## Si(111) (top Si atoms each bonded to one OH) after replacing 5.2 OH/nm² with F, removal of one surface atom as SiF4(g), in-plane supercell area: 1.15 nm2
HSE06//r2SCAN+rVV10 results
remark: not checked against measurements; an upper bound; its electronic state is in doubt
removal energy at the easiest site found, with any ligands taken from the surface: 5.02 eV

## added nitrogen atom in amorphous Ta₅₀C₂₅N₂₅, avg. over cells, w/o ZPE
r²SCAN results
remark: not checked against measurements; a most stable site has a host atom moved to another place, and a lower one may have been missed; a cell of the glass isn't fully settled; a learned potential made the glass
dissolution energy per atom from gaseous N₂ at the most stable site: -1.93 eV